Simulation summary

Q: What does LAK on r2SCAN geometries give for an O atom (bonded to 1 In and 3 Zn; 2.80 Å from the defect) at interstitial H (charge -1; as H on metal; nearest metals Zn at 1.8 Å, In at 2.0 Å, In at 3.3 Å, In at 3.3 Å and In at 3.4 Å) in In-Zn-O in the amorphous phase (In:Zn at. ratio 5:1) (remark: such values missed their lab check; a learned potential made the glass; usually not the lowest form at this charge)?
A: The ¹⁷O C_Q is -1.26 MHz.

Q: What does ωB97X-D3(BJ) give for the transition structure for formation of PtClF<sub>5</sub> and SiH<sub>2</sub>ClF via gas-phase ligand exchange of PtF<sub>6</sub> with SiH<sub>2</sub>Cl<sub>2</sub> (triplet path, step 1 of 2)?
A: The scissile Pt–F bond distance is 2.09 Å, the platinum-fluorine bond order from Mayer analysis for the bond that the reaction breaks is 0.28, the scissile Si–Cl bond distance is 2.52 Å, the silicon-chlorine bond order from Mayer analysis for the bond that the reaction breaks is 0.47, the Pt–Cl separation for the bond created by the reaction is 4.01 Å and the Mayer bond order for the platinum–chlorine bond established in the course of the reaction is 0.00.

Q: What does rev-vdW-DF2 give for the reaction Ru(CH2CHCHCH2)(PhEt)* → Ru(PhEt)* + CH2CHCHCH2* on Ru(0001) precovered with 7.5 H per nm² (1.59 nm² cell, PhEt: ethylbenzene) (remark: the barrier may be far too high, as the path may not begin at the reactant's lowest pose; DFT didn't follow the whole path)?
A: The ZPVE correction to the forward barrier height is -0.05 eV.

Q: What does r2SCAN molecular dynamics give for the recoil ejection of WF from the surface of initially bare W(110), then modified (added F: 1.2 per nm²) (kick along the outward normal to the group WF as a whole with ligands that it shared with its neighbours, which has 10 W-W and 1 F-W bonds to the surface and whose W lies 1.62 Å below the highest atom, 0.85 nm² cell at 0 K, one trajectory after a recoil of 11.43 eV)?
A: The increase in potential energy at t = 16.26 fs is 1.11 eV, the increase in potential energy at t = 33.6 fs is 2.46 eV, the increase in potential energy at t = 51.79 fs is 3.78 eV, the increase in potential energy at t = 72.48 fs is 5.51 eV, the increase in potential energy at t = 98.46 fs is 6.99 eV and the increase in potential energy at t = 131.09 fs is 8.84 eV.

Q: What does G0W0@ωB97X-D3(BJ)//ωB97X-D3(BJ) give for gaseous B(CF3)Cl2 (name: dichloro(trifluoromethyl)borane) (remark: not checked against measurements)?
A: The electron binding energy of occupied level 12, numbered downward from the highest with degenerate levels taken together is 20.3 eV, the electron binding energy of occupied level 13, numbered downward from the highest with degenerate levels taken together is 20.6 eV, the electron binding energy of occupied level 14, numbered downward from the highest with degenerate levels taken together is 23.9 eV, the electron binding energy of occupied level 15, numbered downward from the highest with degenerate levels taken together is 26.4 eV, the electron binding energy of occupied level 16, numbered downward from the highest with degenerate levels taken together is 27.3 eV and the electron binding energy of occupied level 17, numbered downward from the highest with degenerate levels taken together is 38.3 eV.

Q: What does harmonic transition-state theory on r2SCAN+rVV10//rev-vdW-DF2 give for the reaction Al(N(CH3)2)(iPr-amd)* → Al(N(CH3)2)* + iPr-amd* on Al-terminated Ni2Al3(10-11) (iPr-amd: N,N'-diisopropylacetamidinate) (remark: the same calculation in rev-vdW-DF2 missed its lab check on barriers; a much lower path may exist; DFT didn't follow the whole path)?
A: The log10 k<sub>fwd</sub> (s⁻¹) at 200 °C is -3.3, the log10 k<sub>fwd</sub> (s⁻¹) at 300 °C is -0.4, the log10 k<sub>fwd</sub> (s⁻¹) at 400 °C is 1.6 and the common logarithm of the rate constant of the back reaction in s⁻¹ per site, at 300 °C and unit coverages is -2.9.

Q: What does r2SCAN+rVV10 give for one Cd atom on free-standing monolayer 1T-SnS2 with two S vacancies, one in each face and as close as they can be (where it lands) (remark: this method missed its lab check)?
A: The d<sub>⊥</sub> from the sheet mid-plane is 1.81 Å.

Task: estimate the rev-vdW-DF2 result for the formation of Hhfac* and NH<sub>2</sub>NH* from hfac* and N<sub>2</sub>H<sub>4</sub>* on Ir(100) (Hhfac: hexafluoroacetylacetone (enol), hfac: hexafluoroacetylacetonate).
Answer: nitrogen-hydrogen distance in the activated complex (bond being broken) 1.37 Å, TS O···H distance (bond formation) 1.17 Å, rigid-slab imaginary frequency at the first-order saddle point, given as a positive number 747 cm⁻¹, Bader charge on the adsorbate in the transition state (net) -0.95 e and ZPVE correction to the forward barrier height -0.13 eV